Computed values

- C1 Fe1 Mn2 Zn1 in No. 123: vdW-DF2 formation energy 0.00 eV per atom
- NaLaTi2O6 in P4/mmm: revTPSS (remark: doubtful: it includes the strain energy of another functional's geometry) formation energy -3.08 eV per atom
- Li8 Ni1 in No. 139: DFT (r2SCAN) formation energy 0.08 eV per atom
- C6 Nb1 Si4 Zr1 in No. 25: DFT (PBEsol) formation energy -0.06 eV per atom